| Formula | Symmetry | System | Theory | Remark | Result |
|---|---|---|---|---|---|
| AlB3N4 | Pmm2 | at 6 GPa | rev-vdW-DF2 | - | length of lattice vector a 2.613 Å; length of lattice vector b 5.680 Å; lattice constant c 9.350 Å; mass density 2.763 g/cc; average nearest-neighbor distance 1.475 Å; shortest B–neighbor distance in the first coordination shell 1.410 Å |
| ω-Ta | P6/mmm | - | GGA-PBEsol | doubtful: the average over energy may be far from the value at the Fermi level itself, and can even change the other way | N(E) within ~0.2 eV of E<sub>F</sub> 1.040 states/eV per atom |
| MnPTe<sub>3</sub> | - | isolated sheet, in-plane ε<sub>xx</sub> = ε<sub>yy</sub> = +1.5% | LDA | - | magnetization M 0.3 Bohr magnetons per atom |
| tetragonal Ba<sub>2</sub>TiMnO<sub>6</sub> | P4/mmm, No. 123 | - | SevenNet-l3i5 (machine-learned potential) | not the ground state; without LO-TO splitting | highest optical phonon frequency at Γ 587 1/cm |
| orthorhombic HfZr<sub>2</sub>N<sub>3</sub> | Cmcm, No. 63 | - | GGA-PBEsol | - | calculated energy gap 0.0 eV |
| Zr2AlC MAX phase | P63/mmc | - | GGA-PBE | - | volume per atom 17 Å³ per atom |
| orthorhombic Al<sub>2</sub>In<sub>2</sub>BiAs<sub>2</sub>Sb | Pmm2, No. 25 | - | GGA-PBE | - | longest Al bond length in the first coordination shell 2.740 Å |
| GeSn<sub>3</sub>O<sub>4</sub> | - | isolated sheet | r2SCAN+D3(BJ) | - | calculated E<sub>g</sub> (direct) 3.018 eV |